DFT results

formula & symmetry & case & method & remark & result \\
\hline
HgK$_2$Cs$_2$Sb$_2$ & R$\bar{3}$m & - & PET-MAD-S 1.6 (machine-learned potential) & without LO-TO splitting & highest-frequency Γ mode without LO–TO splitting 194 cm^-1 \\
CdBa$_2$As$_2$ & Ibam & +1.5% shear strain between [001] and [010] & MACE-MPA-0 (machine-learned potential) & - & strain energy E$_s$ 0.283 meV per atom; tangential stress 0.182 GPa \\